At the transition-state theory on HSE06-D3(BJ)//r2SCAN+rVV10 with a ωB97M-V cluster correction level, the etch step (*O)2SiF2 + F(g) → (*O)SiF3 + *O• (F• breaking the Si-O back bond, from the Si side) on amorphous SiO₂ surface with an F coverage of 4.1 nm⁻² (starting geometry around one Si atom: Si-F bonds of 1.56 and 1.58 Å, Si-O bonds of 1.60 and 1.61 Å, in a cell of 1.45 nm²) (remark: r2SCAN+rVV10 missed its lab check on barriers; one patch of a glass that a learned potential made; one site of one small amorphous model; semilocal DFT tends to lower or remove radicals' barriers; the surface is metastable, as it has a lower form) shows a log10 of the rate of crossing the barrier in s⁻¹ (from the gas at 1 Torr, per free site, 25 °C) of 1.9, a log10 of the rate of crossing the barrier in s⁻¹ (from the gas at 1 Torr, per free site, 250 °C) of 2.8, a log10 of the rate of crossing the barrier in s⁻¹ (from the gas at 1 Torr, per free site, 600 °C) of 3.3 and a log10 of the rate constant of crossing the barrier in s⁻¹ (from the adsorbed state, 25 °C) of 8.4.